DFT results

| formula | case | theory | remark | C_Q(⁷¹Ga) [MHz] |
|---|---|---|---|---|
| amorphous InGaZnO4 | Ga atom (bonded to 4 O; 2.95 Å from the defect) at an O vacancy (charge 0; the missing O was bonded to 3 In and 1 Zn; nearest metals In at 1.3 Å, In at 2.1 Å, Zn at 2.2 Å, In at 2.9 Å and Ga at 3.0 Å) | LAK on r2SCAN geometries | such values missed their lab check; a learned potential made the glass | -13.8 |